Computed values

crystal	space group	case	method	result
Cd$_2$SiO$_4$	I4/mmm	in the Ca$_2$SiO$_4$ lattice	MACE-MPA-0 (machine-learned potential)	stiffness matrix element C44 71.55 GPa; Poisson's ratio (Voigt–Reuss–Hill average) 0.314; aggregate compressional wave velocity V$_P$ 6.060 km/s; polycrystalline transverse sound velocity 3.155 km/s; Θ$_D$ (elastic) 473.7 K
CoCu$_2$Al$_3$	P4/mmm	-	r²SCAN+SOC	calculated band-gap energy 0.00 eV
Co7In	Fm-3m	at 7.5 GPa	DFT (LDA)	electronic density of states near the Fermi level (within about 0.2 eV) 1.595 states/eV per atom; DOS spin polarization near E$_F$ -61.54 %; largest atomic spin magnetic moment 1.409 μB
ScPo	P6$_3$/mmc	-	r²SCAN+SOC	ΔE$_f$ -0.70 eV atom⁻¹